Relaxed structures from a DFT study of these cases:
- an O vacancy with added F near the interface of HfO2/SiO2 on Si(001)
- an O vacancy near the interface of HfO2/SiO2 on Si(001)

They can include metastable forms and reference structures, such as a clean host or a free molecule. Learned potentials proposed many of the starting structures, and made any amorphous part.

A periodic cell (FH4Hf33O129Si122, charge -1), relaxed in r2SCAN:
289
Lattice="10.8885 0 0 0 10.8885 0 1.0762 -0.3654 37.9438" pbc="T T T"
O 2.871 2.735 0.107
O 8.336 8.116 0.161
Si 9.477 9.275 0.247
Si 4.049 3.862 0.271
Si 1.611 1.74 0.406
Si 2.02 7.057 0.362
Si 4.12 9.391 0.395
Si 7.217 6.979 0.482
Si 7.528 1.805 0.553
Si 9.2 3.584 0.584
Si 0.26 8.157 1.525
Si 2.847 0.056 1.593
Si 5.692 2.788 1.633
Si 8.502 0.027 1.698
Si 3.045 5.471 1.702
Si 5.651 8.206 1.725
Si 0.121 2.775 1.837
Si 8.33 5.392 1.776
Si 4.292 1.384 2.958
Si 9.805 6.802 2.981
Si 1.551 9.538 2.981
Si 7.053 9.581 3.031
Si 6.949 4.109 3.138
Si 1.58 4.167 3.056
Si 4.36 6.812 3.109
Si 9.804 1.302 3.177
Si 5.65 0.035 4.37
Si 2.952 2.748 4.357
Si 8.369 2.713 4.425
Si 0.235 5.499 4.427
Si 2.932 8.197 4.371
Si 8.425 8.174 4.353
Si 0.28 -0.043 4.475
Si 5.664 5.472 4.509
Si 1.632 1.382 5.768
Si 7.003 1.37 5.771
Si 4.277 4.088 5.786
Si 9.754 4.098 5.762
Si 7.073 6.839 5.779
Si 1.59 6.854 5.771
Si 4.305 9.549 5.751
Si 9.758 9.507 5.779
Si 2.973 0.031 7.144
Si 8.388 0.004 7.102
Si 0.242 2.735 7.115
Si 5.657 2.736 7.129
Si 2.937 5.477 7.12
Si 8.401 5.456 7.143
Si 5.684 8.19 7.119
Si 0.226 8.17 7.153
Si 4.335 1.386 8.517
Si 9.748 1.37 8.464
Si 1.592 4.118 8.476
Si 7.019 4.088 8.491
Si 4.321 6.811 8.482
Si 9.749 6.815 8.512
Si 1.595 9.544 8.487
Si 7.05 9.546 8.483
Si 5.716 0.013 9.848
Si 11.085 -0.008 9.828
Si 8.379 2.712 9.839
Si 2.981 2.794 9.837
Si 11.101 5.444 9.842
Si 2.977 8.195 9.836
Si 5.665 5.444 9.862
Si 8.385 8.185 9.87
Si 1.591 1.389 11.084
Si 9.712 4.096 11.185
Si 1.576 6.834 11.155
Si 7.015 6.82 11.218
Si 4.39 9.526 11.197
Si 7.055 1.346 11.255
Si 4.334 4.109 11.29
Si 9.726 9.549 11.263
Si 3.017 0.093 12.401
Si 11.086 2.676 12.443
Si 5.741 2.722 12.637
Si 8.366 5.464 12.57
Si 2.943 5.559 12.555
Si 11.141 8.189 12.559
Si 8.358 -0.029 12.701
Si 5.69 8.15 12.65
Si 1.575 4.064 13.706
Si 1.706 9.615 13.736
Si 4.336 1.331 13.926
Si 9.805 1.351 13.947
Si 9.771 6.821 13.918
Si 7.009 4.167 14.012
Si 4.259 6.866 14.036
Si 7.02 9.47 14.15
Si 0.627 0.23 15.149
Si 2.732 2.593 15.064
Si 4.993 4.9 15.096
Si 10.964 5.182 15.066
Si 8.714 3.023 15.166
Si 3.312 8.741 15.195
Si 5.109 10.387 15.224
Si 8.318 7.891 15.455
O 1.649 1.427 15.564
O 9.855 4.107 15.693
F 7.209 6.797 15.839
H 0.853 5.809 16.161
O 8.12 2.276 16.505
O 3.009 3.317 16.503
H 5.386 -0.074 16.629
O 11.269 10.293 16.564
O 5.136 5.347 16.713
O 2.52 8.637 16.677
O 8.972 8.181 16.95
Si 1.335 9.377 17.517
Si 7.825 2.739 18.017
Si 2.552 3.407 18.03
O 10.029 5.964 17.995
O 6.395 3.492 18.053
O 1.024 3.988 18.135
Si 5.268 4.655 18.141
Si 9.82 7.559 18.191
O 11.262 8.287 18.245
O 9.171 3.53 18.523
Si 10.459 4.537 18.649
O 2.665 1.94 18.68
O 3.775 4.264 18.706
O 2.03 10.263 18.69
O 7.536 1.458 18.942
O 5.916 5.614 19.294
Si 2.057 0.745 19.545
O 9.025 7.786 19.629
O 11.415 1.208 19.885
O 6.639 10.085 19.987
O 10.678 4.795 20.229
Si 7.516 0.553 20.257
O 9.09 0.224 20.541
Si 6.356 5.202 20.795
O 2.893 0.561 20.917
Si 10.375 1.015 21.075
O 7.8 4.552 21.103
Si 9.187 8.006 21.226
Hf 5.979 8.801 21.299
O 5.261 4.166 21.439
O 6.35 6.668 21.522
O 7.017 1.252 21.624
O 10.346 8.965 21.633
O 3.228 5.767 21.677
Hf 9.691 4.469 21.825
O 10.031 2.42 21.899
O 4.131 8.242 21.914
O 7.833 8.574 22.046
O 9.305 6.592 22.082
O 2.825 3.151 22.181
Si 3.868 4.371 22.193
O 1.531 7.705 22.174
O 11.056 0.293 22.362
Si 2.994 7.191 22.386
O 5.391 10.276 22.576
Hf 3.121 1.04 22.807
Hf 0.681 9.245 23.149
O 11.271 4.82 23.153
Hf 7.564 6.636 23.322
O 2.575 9.958 23.32
Hf 6.559 0.866 23.515
O 4.883 1.967 23.585
O 1.574 1.828 23.762
O 6.453 5.01 23.828
O 3.827 4.605 23.855
Hf 10.421 1.554 23.963
O 8.392 1.993 23.996
O 8.842 4.874 23.958
O 3.33 7.207 24.062
O 5.867 7.616 24.055
Hf 4.435 9.194 24.124
Hf 1.829 3.842 24.178
Hf 10.413 6.042 24.732
O 11.443 7.839 24.681
O 10.616 10.617 24.747
O 8.709 7.458 24.785
O 6.208 10.161 24.889
Hf 7.49 3.615 25.014
Hf 5.025 5.928 24.989
O 3.703 0.353 25.069
O 10.979 3.087 25.269
O 6.568 1.683 25.54
O 1.363 5.492 25.472
Hf 4.528 2.21 25.72
O 2.704 3.024 25.908
O 5.576 4.02 25.943
Hf 2.145 7.326 26.015
O 3.705 8.782 26.034
O 6.685 6.282 26.333
O 3.746 6.029 26.515
O 8.59 9.777 26.523
O 9.771 6.003 26.609
Hf 6.808 -0.231 26.748
Hf 8.284 7.594 26.778
Hf 10.509 10.426 26.796
O 1.443 0.784 26.856
O 7.984 3.766 26.908
O 1.272 9.131 26.874
Hf 3.011 10.484 26.905
O 9.911 1.459 27.039
Hf 0.928 2.724 27.159
O 4.681 0.904 27.356
O 6.476 8.834 27.555
Hf 6.498 4.924 27.895
O 9.965 7.956 28.015
O 1.935 6.914 28.076
O 7.254 1.144 28.188
O 10.378 3.923 28.203
O 2.226 3.804 28.323
Hf 8.865 2.505 28.378
O 4.891 3.683 28.466
Hf 3.37 5.481 28.497
O 8.012 6.181 28.552
Hf 9.944 5.865 28.748
O 5.213 6.402 28.852
O 2.764 9.73 28.87
O 10.607 10.342 28.88
Hf 0.825 8.521 28.978
Hf 5.586 1.887 29.204
O 0.914 1.877 29.351
O 7.288 3.478 29.405
Hf 5.753 8.342 29.386
O 5.4 10.501 29.667
O 3.715 1.517 29.895
O 11.057 6.946 30.111
Hf 2.346 2.981 30.201
O 9.268 1.889 30.273
O 2.895 5.122 30.384
O 7.37 8.217 30.363
Hf 3.594 10.375 30.523
Hf 10.89 0.5 30.587
O 9.528 4.674 30.737
O 4.394 8.482 30.887
O 0.913 9.37 30.886
O 5.84 2.51 31.236
Hf 7.918 3.253 31.395
O 1.934 0.864 31.605
O 1.044 3.695 31.654
Si 7.701 8.412 31.933
Si 10.566 4.512 31.957
O 3.492 3.387 32.071
O 7.062 4.938 32.069
Hf 11.156 7.875 32.139
O 9.162 7.851 32.192
O 9.87 0.101 32.275
O 2.385 7.218 32.254
O 7.452 9.96 32.306
Si 4.822 2.604 32.512
Hf 2.503 5.191 32.462
O 7.796 1.713 32.622
O 11.225 5.822 32.62
O 3.197 9.843 32.698
O 6.492 7.598 32.751
Si 8.397 0.254 32.919
O 4.25 1.119 32.875
O 4.716 5.951 32.941
Si 2.735 0.481 32.993
Hf 4.045 7.959 32.956
O 9.746 3.6 33.058
Si 6.366 5.945 33.09
O 5.437 3.318 33.841
O 11.185 8.731 33.922
O 1.914 0.783 34.313
O 2.43 5.208 34.419
O 8.25 0.072 34.54
O 7.179 5.843 34.5
Si 9.972 3.445 34.723
O 3.403 7.627 34.808
O 11.499 2.889 35.052
O 8.774 2.518 35.242
O 9.248 7.475 35.224
O 3.478 2.549 35.31
O 9.629 4.922 35.269
Si 1.948 1.964 35.439
Si 5.106 2.804 35.373
Si 2.432 6.462 35.44
Si 10.745 8.149 35.356
O 6.188 1.573 35.514
Si 8.477 6.069 35.468
Si 7.802 1.247 35.557
O 11.81 6.986 35.714
O 5.44 3.818 36.603
O 10.806 9.235 36.588
O 1.862 1.277 36.9
O 2.863 5.897 36.898
O 8.159 0.786 37.05
O 7.86 6.003 36.965
H 5.842 9.595 37.123
H 10.757 3.635 37.194
O 4.117 7.888 37.854

A periodic cell (FH4Hf33O129Si122, charge -1), relaxed in r2SCAN:
289
Lattice="10.8885 0 0 0 10.8885 0 1.0762 -0.3654 37.9438" pbc="T T T"
O 2.85 2.734 0.107
O 8.314 8.118 0.158
Si 9.459 9.273 0.244
Si 4.03 3.858 0.271
Si 1.59 1.738 0.402
Si 2 7.051 0.358
Si 4.096 9.389 0.395
Si 7.198 6.978 0.477
Si 7.507 1.803 0.551
Si 9.177 3.583 0.583
Si 0.238 8.151 1.52
Si 2.821 0.053 1.593
Si 5.67 2.783 1.633
Si 8.48 0.024 1.693
Si 3.025 5.467 1.701
Si 5.628 8.201 1.72
Si 0.097 2.771 1.832
Si 8.304 5.39 1.775
Si 4.265 1.381 2.956
Si 9.78 6.8 2.976
Si 1.523 9.534 2.98
Si 7.028 9.579 3.025
Si 6.922 4.108 3.139
Si 1.555 4.164 3.052
Si 4.338 6.809 3.109
Si 9.778 1.3 3.173
Si 8.399 8.173 4.345
Si 5.623 0.031 4.364
Si 2.921 2.742 4.356
Si 8.342 2.71 4.422
Si 0.208 5.496 4.422
Si 2.907 8.192 4.368
Si 5.639 5.47 4.515
Si 0.247 10.839 4.474
Si 4.28 9.547 5.745
Si 1.598 1.374 5.766
Si 6.972 1.368 5.766
Si 4.241 4.084 5.784
Si 9.726 4.096 5.757
Si 7.055 6.843 5.779
Si 1.561 6.85 5.767
Si 9.722 9.505 5.78
Si 2.942 0.022 7.139
Si 8.349 0.003 7.103
Si 0.205 2.728 7.112
Si 5.625 2.733 7.124
Si 2.9 5.472 7.12
Si 8.385 5.459 7.143
Si 5.662 8.195 7.115
Si 11.083 8.166 7.146
Si 4.301 1.381 8.511
Si 9.707 1.369 8.463
Si 1.549 4.11 8.478
Si 6.989 4.093 8.477
Si 4.295 6.813 8.466
Si 9.733 6.816 8.522
Si 1.558 9.537 8.479
Si 7.015 9.551 8.497
Si 11.045 -0.016 9.816
Si 8.337 2.727 9.835
Si 2.939 2.779 9.831
Si 5.641 5.453 9.848
Si 2.953 8.187 9.82
Si 5.67 0.024 9.864
Si 11.083 5.441 9.864
Si 8.363 8.186 9.872
Si 1.541 1.381 11.078
Si 9.659 4.108 11.196
Si 1.596 6.817 11.167
Si 6.974 6.825 11.214
Si 4.326 9.531 11.197
Si 7.018 1.369 11.259
Si 4.308 4.106 11.258
Si 9.709 9.544 11.263
Si 2.922 0.06 12.418
Si 11.026 2.666 12.425
Si 11.128 8.142 12.534
Si 5.656 2.724 12.644
Si 2.947 5.51 12.587
Si 8.34 5.51 12.592
Si 5.682 8.202 12.628
Si 8.301 -0.029 12.673
Si 1.491 4.058 13.7
Si 1.614 9.58 13.778
Si 4.25 1.301 13.916
Si 9.769 1.313 13.919
Si 9.698 6.923 13.946
Si 7.005 4.123 14.004
Si 4.237 6.927 14.021
Si 7.051 9.444 14.158
Si 2.547 2.472 15.033
Si 10.895 5.241 15.038
Si 11.317 0.081 15.225
Si 8.73 2.981 15.161
Si 3.291 8.785 15.215
Si 5.126 10.392 15.198
Si 5.792 5.726 15.282
Si 9.095 8.766 15.377
O 1.478 1.356 15.531
O 9.82 4.12 15.66
F 6.963 6.722 15.755
H 0.825 5.819 16.132
O 3.015 3.277 16.38
O 8.188 2.208 16.506
H 5.36 -0.053 16.606
O 5.083 5.37 16.71
O 2.565 8.655 16.721
O 11.34 10.353 16.772
O 9.006 8.164 16.975
Si 1.392 9.349 17.621
Si 2.579 3.336 17.928
O 6.475 3.541 17.909
Si 7.873 2.727 17.996
O 10.061 5.93 17.998
O 1.066 3.947 18.087
Si 5.294 4.622 18.113
Si 9.857 7.534 18.186
O 11.33 8.212 18.287
O 2.683 1.851 18.545
O 9.223 3.491 18.512
O 3.815 4.161 18.623
Si 10.511 4.505 18.63
O 2.101 10.171 18.836
O 7.485 1.51 18.969
O 5.911 5.559 19.292
Si 2.123 0.734 19.546
O 9.059 7.752 19.632
O 0.606 1.233 19.896
O 6.685 10.09 19.989
O 10.735 4.746 20.214
Si 7.554 0.563 20.255
O 9.144 0.261 20.467
Si 6.376 5.187 20.797
O 2.991 0.643 20.908
Si 10.422 1.03 21.055
O 7.828 4.548 21.09
Si 9.218 7.994 21.219
Hf 6.011 8.806 21.293
O 5.284 4.154 21.451
O 6.37 6.661 21.503
O 7.087 1.233 21.646
O 10.358 8.973 21.633
O 3.265 5.776 21.671
Hf 9.727 4.471 21.807
O 10.057 2.421 21.895
O 4.159 8.252 21.906
O 7.859 8.557 22.04
O 9.342 6.585 22.084
O 2.839 3.171 22.197
Si 3.892 4.381 22.203
O 1.558 7.713 22.159
O 11.081 0.297 22.347
Si 3.022 7.202 22.375
O 5.429 10.277 22.576
Hf 3.153 1.059 22.814
O 11.292 4.823 23.148
Hf 0.706 9.252 23.137
Hf 7.587 6.635 23.311
O 2.603 9.972 23.3
Hf 6.588 0.866 23.527
O 4.915 1.977 23.588
O 1.593 1.833 23.76
O 6.472 5.015 23.825
O 3.847 4.619 23.862
Hf 10.442 1.558 23.951
O 8.415 1.998 24.003
O 8.862 4.874 23.953
O 5.891 7.62 24.043
O 3.351 7.219 24.053
Hf 4.457 9.2 24.114
Hf 1.849 3.848 24.178
Hf 10.43 6.047 24.723
O 11.463 7.845 24.668
O 10.635 10.621 24.736
O 8.725 7.459 24.779
O 6.224 10.163 24.894
Hf 7.513 3.621 25.011
Hf 5.049 5.94 24.987
O 3.723 0.363 25.064
O 10.997 3.091 25.265
O 6.59 1.685 25.549
O 1.38 5.499 25.467
Hf 4.551 2.217 25.726
O 2.724 3.027 25.907
O 5.598 4.028 25.941
Hf 2.162 7.333 26.006
O 3.722 8.789 26.024
O 6.7 6.289 26.332
O 3.763 6.037 26.509
O 8.607 9.779 26.519
O 9.788 6.008 26.601
Hf 6.826 -0.228 26.752
O 1.458 0.787 26.849
Hf 8.301 7.596 26.773
Hf 10.526 10.432 26.786
O 8.001 3.771 26.908
O 1.287 9.135 26.867
Hf 3.028 10.489 26.897
O 9.925 1.463 27.037
Hf 0.941 2.727 27.153
O 4.698 0.905 27.356
O 6.492 8.836 27.555
Hf 6.511 4.926 27.891
O 9.979 7.957 28.012
O 1.949 6.918 28.069
O 7.27 1.145 28.194
O 10.393 3.926 28.2
O 2.238 3.806 28.318
Hf 8.879 2.509 28.376
O 4.904 3.681 28.456
Hf 3.381 5.483 28.49
O 8.027 6.183 28.547
Hf 9.958 5.868 28.742
O 5.225 6.402 28.848
O 2.777 9.733 28.863
O 10.62 10.345 28.872
Hf 0.838 8.524 28.972
Hf 5.598 1.889 29.203
O 0.924 1.879 29.344
O 7.298 3.48 29.402
Hf 5.761 8.343 29.382
O 5.411 10.504 29.666
O 3.724 1.52 29.892
O 11.07 6.948 30.106
Hf 2.354 2.983 30.196
O 9.28 1.894 30.271
O 2.905 5.125 30.377
O 7.376 8.214 30.36
Hf 3.604 10.378 30.519
Hf 10.898 0.502 30.58
O 9.534 4.679 30.732
O 4.401 8.484 30.884
O 0.922 9.373 30.881
O 5.846 2.515 31.234
Hf 7.926 3.256 31.391
O 1.94 0.868 31.598
O 1.05 3.7 31.647
Si 7.706 8.412 31.928
Si 10.571 4.516 31.951
O 3.496 3.39 32.065
O 7.066 4.94 32.063
Hf 11.161 7.879 32.133
O 2.389 7.223 32.249
O 9.168 7.851 32.187
O 9.876 0.1 32.269
O 7.458 9.96 32.3
Si 4.825 2.608 32.508
Hf 2.509 5.195 32.454
O 7.803 1.713 32.615
O 11.23 5.826 32.615
O 6.497 7.599 32.747
O 3.203 9.847 32.694
Si 8.403 0.254 32.913
O 4.253 1.123 32.873
O 4.718 5.954 32.933
Si 2.739 0.484 32.988
Hf 4.049 7.962 32.952
O 9.749 3.603 33.051
Si 6.368 5.946 33.083
O 5.434 3.324 33.839
O 11.184 8.733 33.918
O 1.913 0.785 34.304
O 2.432 5.208 34.412
O 8.251 0.073 34.534
O 7.176 5.842 34.494
Si 9.97 3.447 34.717
O 3.405 7.625 34.805
O 11.496 2.89 35.048
O 8.771 2.519 35.235
O 9.245 7.474 35.219
O 3.474 2.546 35.307
O 9.627 4.923 35.264
Si 1.943 1.964 35.432
Si 5.101 2.804 35.369
Si 2.431 6.461 35.434
Si 10.741 8.148 35.35
Si 7.798 1.249 35.549
O 6.184 1.573 35.505
Si 8.474 6.068 35.462
O 11.809 6.987 35.707
O 5.43 3.813 36.605
O 10.797 9.231 36.586
O 1.85 1.275 36.892
O 2.854 5.891 36.893
O 8.148 0.788 37.043
O 7.851 6.001 36.957
H 5.819 9.596 37.125
H 10.731 3.635 37.192
O 4.093 7.887 37.853

A periodic cell (FH4Hf33O129Si122, net moment 1 μB), relaxed in r2SCAN:
289
Lattice="10.8885 0 0 0 10.8885 0 1.0762 -0.3654 37.9438" pbc="T T T"
O 2.859 2.739 0.123
O 8.322 8.122 0.176
Si 9.467 9.276 0.242
Si 4.039 3.863 0.268
Si 1.597 1.742 0.4
Si 2.009 7.055 0.355
Si 4.107 9.395 0.395
Si 7.517 1.807 0.547
Si 7.205 6.979 0.476
Si 9.188 3.588 0.583
Si 0.248 8.155 1.52
Si 2.831 0.059 1.593
Si 5.68 2.789 1.632
Si 8.49 0.029 1.693
Si 3.035 5.472 1.7
Si 5.637 8.204 1.721
Si 0.106 2.775 1.835
Si 8.313 5.393 1.777
Si 4.276 1.386 2.955
Si 9.79 6.804 2.976
Si 1.533 9.539 2.978
Si 7.038 9.584 3.024
Si 6.931 4.112 3.139
Si 1.566 4.169 3.051
Si 4.347 6.814 3.109
Si 9.787 1.304 3.175
Si 8.409 8.178 4.346
Si 5.634 0.036 4.364
Si 2.933 2.748 4.355
Si 8.352 2.715 4.423
Si 0.219 5.5 4.421
Si 2.916 8.198 4.367
Si 0.26 -0.044 4.473
Si 5.649 5.476 4.515
Si 4.29 9.552 5.744
Si 1.61 1.381 5.766
Si 6.983 1.373 5.766
Si 4.253 4.09 5.784
Si 9.737 4.101 5.756
Si 7.064 6.847 5.78
Si 1.571 6.855 5.766
Si 9.736 9.509 5.778
Si 2.953 0.028 7.139
Si 8.363 0.008 7.101
Si 0.217 2.736 7.112
Si 5.637 2.738 7.123
Si 2.912 5.48 7.119
Si 8.395 5.462 7.143
Si 0.206 8.169 7.146
Si 5.67 8.2 7.115
Si 4.313 1.387 8.51
Si 9.72 1.374 8.462
Si 1.561 4.12 8.477
Si 7.001 4.095 8.479
Si 4.304 6.819 8.469
Si 9.744 6.817 8.522
Si 1.57 9.541 8.48
Si 7.029 9.556 8.492
Si 11.058 -0.01 9.816
Si 8.351 2.728 9.836
Si 2.953 2.79 9.826
Si 5.65 5.454 9.848
Si 2.961 8.192 9.826
Si 5.69 0.032 9.857
Si 11.094 5.447 9.868
Si 8.371 8.188 9.868
Si 1.558 1.39 11.07
Si 9.677 4.103 11.199
Si 1.6 6.827 11.176
Si 6.987 6.826 11.212
Si 4.346 9.543 11.19
Si 7.03 1.374 11.263
Si 4.318 4.112 11.261
Si 9.713 9.547 11.257
Si 2.958 0.089 12.403
Si 11.051 2.664 12.431
Si 11.138 8.171 12.54
Si 5.676 2.732 12.645
Si 2.953 5.516 12.585
Si 8.335 5.491 12.588
Si 5.674 8.183 12.622
Si 8.322 -0.023 12.676
Si 1.516 4.054 13.708
Si 1.659 9.607 13.751
Si 4.278 1.317 13.926
Si 9.779 1.324 13.927
Si 9.756 6.857 13.92
Si 7.015 4.119 14.024
Si 4.231 6.925 14.031
Si 6.998 9.488 14.134
Si 2.614 2.52 15.058
Si 10.931 5.207 15.076
Si 0.541 0.175 15.177
Si 8.733 2.973 15.19
Si 3.281 8.784 15.224
Si 5.104 10.406 15.237
Si 5.778 5.715 15.289
Si 8.808 8.46 15.368
O 1.559 1.391 15.595
O 9.835 4.104 15.676
F 6.963 6.732 15.731
H 0.838 5.818 16.164
O 3.05 3.332 16.401
O 8.187 2.191 16.519
H 5.377 -0.047 16.638
O 11.227 10.279 16.615
O 5.091 5.403 16.729
O 2.504 8.661 16.698
O 8.891 8.087 16.984
Si 1.305 9.363 17.562
O 6.478 3.556 17.881
Si 7.862 2.721 18.013
Si 2.587 3.369 17.951
O 10.038 5.913 17.997
O 1.066 3.969 18.081
Si 5.306 4.639 18.132
Si 9.796 7.502 18.208
O 11.239 8.237 18.228
O 2.678 1.879 18.547
O 9.224 3.475 18.511
O 3.823 4.191 18.643
Si 10.504 4.495 18.652
O 1.986 10.238 18.74
O 7.442 1.512 18.975
O 5.939 5.571 19.296
Si 2.082 0.761 19.535
O 9.014 7.74 19.638
O 0.58 1.286 19.895
O 6.674 10.08 19.987
O 10.731 4.748 20.223
Si 7.538 0.555 20.26
O 9.136 0.271 20.434
Si 6.387 5.194 20.811
O 2.953 0.607 20.881
Si 10.398 1.044 21.056
O 7.833 4.54 21.08
Si 9.202 7.999 21.231
Hf 6.002 8.81 21.317
O 5.286 4.162 21.443
O 6.384 6.67 21.508
O 10.368 8.966 21.59
O 7.086 1.219 21.653
O 3.257 5.769 21.663
Hf 9.721 4.473 21.831
O 10.036 2.427 21.901
O 4.149 8.243 21.879
O 9.328 6.589 22.085
O 7.861 8.577 22.057
O 2.849 3.156 22.175
Si 3.89 4.376 22.197
O 1.551 7.706 22.151
O 11.049 0.291 22.338
Si 3.015 7.196 22.369
O 5.397 10.288 22.579
Hf 3.153 1.048 22.797
O 11.293 4.824 23.147
Hf 0.696 9.245 23.126
Hf 7.584 6.647 23.333
O 2.588 9.966 23.288
Hf 6.581 0.86 23.54
O 4.907 1.972 23.586
O 1.591 1.823 23.739
O 6.471 5.019 23.819
O 3.841 4.614 23.854
Hf 10.436 1.549 23.959
O 8.41 1.993 24.008
O 8.861 4.874 23.951
O 3.348 7.219 24.045
O 5.882 7.628 24.037
Hf 4.44 9.205 24.126
Hf 1.846 3.838 24.176
Hf 10.43 6.043 24.733
O 11.463 7.838 24.66
O 10.635 10.611 24.733
O 8.731 7.462 24.788
O 6.221 10.157 24.894
Hf 7.505 3.618 25.012
Hf 5.041 5.936 24.984
O 3.718 0.349 25.056
O 10.999 3.084 25.259
O 6.583 1.681 25.549
O 1.38 5.491 25.468
Hf 4.544 2.211 25.724
O 2.718 3.02 25.901
O 5.589 4.023 25.929
Hf 2.157 7.327 26.009
O 3.717 8.783 26.029
O 6.7 6.282 26.322
O 3.76 6.033 26.506
O 8.602 9.778 26.521
O 9.79 6.003 26.608
Hf 6.819 -0.236 26.759
O 1.454 0.784 26.846
Hf 8.298 7.596 26.783
Hf 10.521 10.429 26.788
O 7.996 3.767 26.905
O 1.281 9.129 26.866
Hf 3.019 10.484 26.902
O 9.923 1.461 27.031
Hf 0.938 2.723 27.157
O 4.691 0.897 27.352
O 6.494 8.824 27.555
Hf 6.509 4.924 27.89
O 9.973 7.954 28.017
O 1.945 6.913 28.068
O 7.266 1.141 28.192
O 10.389 3.922 28.201
O 2.239 3.799 28.317
Hf 8.875 2.503 28.376
O 4.904 3.675 28.449
Hf 3.378 5.479 28.49
O 8.022 6.181 28.546
Hf 9.954 5.862 28.748
O 5.223 6.396 28.845
O 2.771 9.729 28.863
O 10.618 10.342 28.871
Hf 0.834 8.52 28.974
Hf 5.596 1.887 29.202
O 0.922 1.875 29.343
O 7.297 3.478 29.401
Hf 5.762 8.336 29.386
O 5.407 10.494 29.658
O 3.725 1.516 29.893
O 11.068 6.944 30.109
Hf 2.353 2.978 30.198
O 9.277 1.89 30.27
O 2.904 5.12 30.377
O 7.377 8.211 30.364
Hf 3.603 10.372 30.518
Hf 10.897 0.498 30.581
O 9.534 4.675 30.734
O 4.4 8.479 30.884
O 0.92 9.37 30.881
O 5.847 2.51 31.233
Hf 7.925 3.253 31.391
O 1.94 0.867 31.6
O 1.051 3.697 31.648
Si 7.707 8.411 31.933
Si 10.573 4.513 31.953
O 3.498 3.388 32.066
O 7.067 4.936 32.068
Hf 11.161 7.876 32.133
O 9.168 7.849 32.194
O 9.877 0.099 32.271
O 2.391 7.22 32.252
O 7.458 9.959 32.305
Si 4.827 2.605 32.507
Hf 2.51 5.192 32.455
O 7.804 1.714 32.621
O 11.231 5.823 32.618
O 3.203 9.844 32.693
O 6.497 7.597 32.751
Si 8.403 0.253 32.915
O 4.255 1.121 32.877
O 4.719 5.951 32.938
Si 2.74 0.482 32.988
Hf 4.051 7.96 32.953
O 9.752 3.601 33.056
Si 6.369 5.944 33.086
O 5.437 3.321 33.839
O 11.191 8.728 33.921
O 1.917 0.784 34.308
O 2.431 5.206 34.416
O 8.256 0.072 34.538
O 7.179 5.841 34.499
Si 9.974 3.446 34.717
O 3.408 7.625 34.809
O 11.5 2.89 35.056
O 8.778 2.519 35.245
O 9.25 7.474 35.23
O 3.479 2.546 35.318
O 9.631 4.921 35.271
Si 1.948 1.964 35.432
Si 5.106 2.803 35.367
Si 2.434 6.461 35.433
Si 10.747 8.146 35.352
Si 7.804 1.249 35.549
O 6.19 1.574 35.514
Si 8.478 6.067 35.462
O 11.815 6.988 35.722
O 5.435 3.814 36.606
O 10.8 9.233 36.589
O 1.856 1.277 36.897
O 2.863 5.893 36.896
O 8.153 0.788 37.048
O 7.858 6.001 36.962
H 5.832 9.602 37.129
H 10.75 3.648 37.199
O 4.102 7.893 37.861
